Simulation summary

r2SCAN run on wurtzite GaN (P63mc), As on N's site next to B on Ga's site, charge +4, C1 symmetry, local vibrational mode: the 5th highest of 5 found about its light atoms, in a phonon gap (remark: its lab check passed, but had no case like this; further local modes may be missing) finished: ¹¹B→¹⁰B isotope shift of the harmonic frequency for the defect's B atom = 3.4 cm⁻¹
r2SCAN run on HfZrO4 (Pc), Mg on Hf's site next to Si on Hf's site, polar orthorhombic phase, Hf and Zr in alternate (001) planes, charge -2, C1 symmetry, local vibrational mode: the highest of 3, mainly a stretch of O-Si (remark: its lab check passed, but had no case like this) finished: ²⁸Si→³⁰Si isotope shift of the harmonic frequency for the defect's Si atom = -14.1 cm⁻¹, ¹⁶O → ¹⁸O isotope shift of the harmonic frequency for an O atom 1.60 Å from the defect Si atom = -25.6 cm⁻¹
r2SCAN run on 2H-tungsten diselenide, substitutional N on the Se site next to substitutional N on the Se site (N_Se–N_Se), 2H polytype, at the measured lattice, charge 0, Cs symmetry, local vibrational mode: the 3rd highest of 8, shared by the defect's N and N finished: change in harmonic vibrational wavenumber upon ¹⁵N labeling of both ¹⁴N atoms in the defect = -19.2 cm⁻¹
r2SCAN run on periclase (magnesia), substitutional B on the Mg site next to substitutional Ti on the Mg site (B_Mg–Ti_Mg), charge +3, Cs symmetry, local vibrational mode: the 2nd highest of 4 (remark: its lab check passed, but had no case like this) finished: ¹¹B→¹⁰B isotope shift of the harmonic frequency for the defect's B atom = 41.6 cm⁻¹, ¹⁶O → ¹⁸O isotope shift of the harmonic frequency for an O atom 1.41 Å from the defect B atom = -8.3 cm⁻¹
r2SCAN run on 4H-SiC (P63mc), C on Si's site next to Mg on Si's site, 4H polytype, charge -2, C1 symmetry, local vibrational mode: the 3rd highest of 4, mostly of atoms other than the defect's C, in a phonon gap (remark: its lab check passed, but had no case like this) finished: ¹²C→¹³C isotope shift of the harmonic frequency for the defect's C atom = -1.6 cm⁻¹, harmonic isotopic shift Δν relative to ¹²C on ¹³C labeling of a single site 1.59 Å from the C of the defect = -9.0 cm⁻¹
r2SCAN run on rutile stannic oxide (P42/mnm, #136), substitutional Ga on the Sn site next to an interstitial H atom (Ga_Sn–H_i), charge 0, Cs symmetry, local vibrational mode: the 4th highest of 4, mostly of atoms other than the defect's H, in a phonon gap (remark: its lab check passed, but had no case like this) finished: ¹⁶O → ¹⁸O isotope shift of the harmonic frequency for an O atom 0.98 Å from the defect H atom = -13.1 cm⁻¹
r2SCAN run on zinc-blende SiGe, interstitial F atom next to an interstitial O atom (F_i–O_i), an ordered alloy, charge +1, Cs symmetry, local vibrational mode: the 3rd highest of 5, mainly a stretch of Ge-O finished: isotopic shift in harmonic frequency when the defect's ¹⁶O is replaced by ¹⁸O = -19.0 cm⁻¹, ²⁸Si→³⁰Si isotope shift of the harmonic frequency for one Si atom 1.61 Å from the defect's O = -5.4 cm⁻¹
r2SCAN run on antiferrodistortive STO, O vacancy next to an interstitial H atom (V_O–H_i), charge +1, Cs but nearly C2v symmetry, local vibrational mode: the highest of 3 (remark: the perfect host has unstable modes in r2SCAN; the H fills the vacancy; rough, as the stretch pulls hard on its neighbours) finished: H→D isotope shift of the defect's harmonic vibrational frequency = -332.1 cm⁻¹, harmonic isotopic frequency ratio ω_H/ω_D (D substituted for the H atom of the defect) = 1.354
r2SCAN run on zinc-blende boron nitride, substitutional Mg on the B site next to an interstitial H atom (Mg_B–H_i), charge -2, Cs symmetry, local vibrational mode: the 2nd highest of 3, a bend or wag of H across its bond to B finished: H→D isotope shift of the defect's harmonic vibrational frequency = -590.6 cm⁻¹, harmonic isotopic frequency ratio ω_H/ω_D (D substituted for the H atom of the defect) = 1.380
r2SCAN run on zinc-blende gallium(III) arsenide (F-43m, #216), substitutional Si on the Ga site next to a Ga vacancy (Si_Ga–V_Ga), charge -2, Cs symmetry, local vibrational mode: the 2nd highest of 3 finished: ²⁸Si→³⁰Si isotope shift of the harmonic frequency for the defect's Si atom = -9.7 cm⁻¹
r2SCAN run on cubic indium(III) phosphide (F-43m, #216), substitutional Be on the In site next to substitutional Mg on the In site (Be_In–Mg_In), charge 0, Cs symmetry, local vibrational mode: the 10th highest of 11 found about its light atoms, in a phonon gap (remark: its lab check passed, but had no case like this; the defect has a further local mode, which wasn't calculated; further local modes may be missing) finished: Δω_harm (²⁴Mg → ²⁶Mg at the defect Mg) = -2.2 cm⁻¹
r2SCAN run on wurtzite AlN (P63mc), B on Al's site next to Ga on Al's site, charge 0, Cs symmetry, local vibrational mode: the only one, mainly a stretch of N-B, in a phonon gap (remark: its lab check passed, but had no case like this) finished: ¹¹B→¹⁰B isotope shift of the harmonic frequency for the defect's B atom = 5.2 cm⁻¹
r2SCAN run on anatase (titania), substitutional Mg on the Ti site next to an interstitial H atom (Mg_Ti–H_i), charge -1, C1 but nearly Cs symmetry, local vibrational mode: the highest of 2, mainly a stretch of O-H finished: H→D isotope shift of the defect's harmonic vibrational frequency = -987.1 cm⁻¹, harmonic isotopic frequency ratio ω_H/ω_D (D substituted for the H atom of the defect) = 1.375, ¹⁶O → ¹⁸O isotope shift of the harmonic frequency for an O atom 0.97 Å from the defect H atom = -11.3 cm⁻¹
r2SCAN run on diamond (carbon), C self-interstitial (C_i), charge -2, Cs symmetry, local vibrational mode: the 3rd highest of 3 found about its light atoms (remark: the structure may be metastable in r2SCAN) finished: ¹²C→¹³C isotope shift of the harmonic frequency for the defect's C atom = -22.2 cm⁻¹
r2SCAN run on fluorite calcium fluoride, F self-interstitial next to an interstitial H atom (F_i–H_i), charge 0, C3v symmetry, local vibrational mode: the highest of 4, mainly a stretch of F-H (remark: rough, as the stretch pulls hard on its neighbours) finished: H→D isotope shift of the defect's harmonic vibrational frequency = -707.9 cm⁻¹, harmonic isotopic frequency ratio ω_H/ω_D (D substituted for the H atom of the defect) = 1.370
r2SCAN run on α-germanium, substitutional B impurity next to an interstitial O atom (B_Ge–O_i), at the measured lattice, charge -1, C1 but nearly Cs symmetry, local vibrational mode: the 2nd highest of 5, shared by the defect's O and B finished: ¹¹B→¹⁰B isotope shift of the harmonic frequency for the defect's B atom = 11.2 cm⁻¹, isotopic shift in harmonic frequency when the defect's ¹⁶O is replaced by ¹⁸O = -15.3 cm⁻¹
r2SCAN run on alpha-quartz GeO2 (P3121), vacancy of Ge next to interstitial H, charge -1, C1 symmetry, local vibrational mode: the 2nd highest of 5, a bend or wag of H across its bond to O finished: ¹⁶O → ¹⁸O isotope shift of the harmonic frequency for an O atom 1.02 Å from the defect H atom = -4.7 cm⁻¹
r2SCAN run on zinc-blende gallium(III) phosphide, substitutional Cd on the Ga site next to substitutional N on the P site (Cd_Ga–N_P), charge -1, C3v symmetry, local vibrational mode: the highest of 2, 2-fold degenerate finished: harmonic ¹⁴N → ¹⁵N isotope shift for the defect N atom = -16.9 cm⁻¹
r2SCAN run on monoclinic zirconium dioxide (P21/c, #14), substitutional C on the O site next to substitutional Ga on the Zr site (C_O–Ga_Zr), charge +2, at a 3-fold site of O, C1 symmetry, local vibrational mode: the 2nd highest of 2, mainly a stretch of O-C (remark: its lab check passed, but had no case like this) finished: ¹²C→¹³C isotope shift of the harmonic frequency for the defect's C atom = -28.6 cm⁻¹, ¹⁶O → ¹⁸O isotope shift of the harmonic frequency for an O atom 1.34 Å from the defect C atom = -20.1 cm⁻¹
r2SCAN run on cubic yttria, substitutional N on the O site next to substitutional N on the O site (N_O–N_O), charge +2, C2 symmetry, local vibrational mode: the only one, mainly a stretch of N-N (remark: its lab check passed, but had no case like this) finished: change in harmonic vibrational wavenumber upon ¹⁵N labeling of both ¹⁴N atoms in the defect = -48.6 cm⁻¹
r2SCAN run on 2H-molybdenum disulphide (P63/mmc, #194), substitutional C on the S site next to substitutional N on the S site (C_S–N_S), 2H polytype, at the measured lattice, charge -1, C3v symmetry, local vibrational mode: the 4th highest of 4, mostly of atoms other than the defect's N and C, in a phonon gap (remark: its lab check passed, but had no case like this) finished: ¹²C→¹³C isotope shift of the harmonic frequency for the defect's C atom = -0.3 cm⁻¹
r2SCAN run on theta-aluminum oxide, interstitial H atom (H_i), charge -1, Cs symmetry, local vibrational mode: the highest of 3, an asymmetric Al-H-Al stretch finished: H→D isotope shift of the defect's harmonic vibrational frequency = -586.6 cm⁻¹, harmonic isotopic frequency ratio ω_H/ω_D (D substituted for the H atom of the defect) = 1.397
r2SCAN run on wurtzite BeO (P63mc), B on Be's site next to interstitial H, charge -4, C1 symmetry, local vibrational mode: the 2nd highest of 2, a bend or wag of H across its bond to B (remark: the structure may be metastable in r2SCAN) finished: ¹¹B→¹⁰B isotope shift of the harmonic frequency for the defect's B atom = 3.7 cm⁻¹, ¹⁶O → ¹⁸O isotope shift of the harmonic frequency for an O atom 1.52 Å from the defect B atom = -3.6 cm⁻¹
r2SCAN run on zinc-blende ZnSe (F-43m), Li on Zn's site next to a vacancy of Se, charge +1, C3v symmetry, local vibrational mode: the only one, 2-fold degenerate (remark: the structure may be metastable in r2SCAN) finished: Δω_harm (⁷Li → ⁶Li at the defect) = 32.7 cm⁻¹
r2SCAN run on bixbyite indium(III) oxide (Ia-3, #206), substitutional S on the O site (S_O), charge +2, C1 symmetry, local vibrational mode: the only one, mainly a stretch of O-S (remark: its lab check passed, but had no case like this) finished: vibrational isotope shift Δν in the harmonic approximation with the defect's S changed from ³²S to ³⁴S = -6.4 cm⁻¹, ¹⁶O → ¹⁸O isotope shift of the harmonic frequency for an O atom 1.68 Å from the defect S atom = -28.3 cm⁻¹